Calculations on cubic spinel Zn2GeO4 with HSE06 yield a theoretical minimum direct energy gap of 3.47 eV and a theoretical band gap with SOC of 3.46 eV. As measured, Zn2GeO4 (R-3) has a band gap of 4.9 eV (300 K). As measured, Zn2GeO4 (willemite, R-3) has a band gap of 4.6 eV. Calculations on C16H19N2Sb (No. 2) with HSE06 yield a theoretical minimum direct energy gap of 3.05 eV, a theoretical band gap with SOC of 3.01 eV and a theoretical lowest direct bandgap including spin-orbit interaction of 3.04 eV. With r2SCAN, we obtain for AmSb3O9 (No. 63) a theoretical minimum direct energy gap of 0.66 eV and a theoretical band gap with SOC of 0.23 eV. With HSE06, we obtain for C26H30N8O6S2 (P-1) a theoretical minimum direct energy gap of 2.73 eV and a theoretical band gap with SOC of 2.73 eV.